Computed values

cubic diamond (carbon), divacancy (V2), charge 0, spin 1, about C2 symmetry, nucleus: C with 4 C at 1.54 to 1.56 Å, 4.4 Å from the atom with the most spin, mean of 2 alike by DD-PBE0 on HSE06 geometries (remark: the ground state is unsure; may be spin-contaminated) → A_iso(¹³C) -5.99 MHz, dipolar part of the ¹³C hyperfine interaction, (A∥ − A_iso)/2 -1.10 MHz, net unpaired spin inside the atomic Voronoi polyhedron -0.018 electrons
4H-carborundum (space group P63mc), hydrogen interstitial paired with a silicon vacancy defect, 4H polytype, charge 0, spin 3/2, on the hexagonal site of Si, about C3v symmetry, nucleus: C with 3 Si at 1.84 to 1.85 Å, with the most spin, mean of 3 alike by PBEsol on HSE06 geometries (remark: a state with opposed spins is lower; not HSE06's ground state) → A_iso(¹³C) 25.7 MHz, dipolar part of the ¹³C hyperfine interaction, (A∥ − A_iso)/2 18.6 MHz, net unpaired spin inside the atomic Voronoi polyhedron 0.647 electrons